First-principles data

crystal; functional; Rh Hirshfeld charge (product) [e]
the gas-phase oxidative addition Rh(EtCp) + HI → RhH(EtCp)I; ωB97X-D3(BJ); 0.26
gas-phase reaction of RhCl(CO) with HBr giving the oxidative-addition product RhHBrCl(CO); ωB97X-D3(BJ); 0.42